hexagonal SbTe2 (space group P6_3mc) | r2SCAN+D4 | volume 32.9 Å³ per atom
triclinic Be7H4Te5 (space group P1), Sb_Te center | r2SCAN+rVV10, against HSE06's band edges | dopant acceptor level above the valence-band top 0.84 eV | defect's deepest level, from the nearer band edge 0.84 eV
monoclinic VTiO4 (space group P2/m) | r2SCAN+U | volume 11.3 Å³ per atom
Ac3Ge2C12 (space group P-3m1) | r2SCAN+rVV10 | density 6.18 g/cm³ | energy above competing phases 23 meV/atom | cohesive energy 6.83 eV/atom | states at Fermi level 0.30 per eV per atom
tetragonal AlPd3 (space group I4/mmm) | r²SCAN | magnetic moment 0.00 μB per atom
Mg7Zn5O12 (space group P4/mmm) | r²SCAN | density 5.03 g/cm³ | energy above competing phases 40 meV/atom | cohesive energy 4.60 eV/atom
HfTiRu4Ge2 (space group R-3m) | r²SCAN | electronic permittivity by r2SCAN 30.47
monoclinic SnCu6Si2S9 (space group Cc) | an optimally tuned hybrid with spin-orbit coupling | calculated band gap 1.60 eV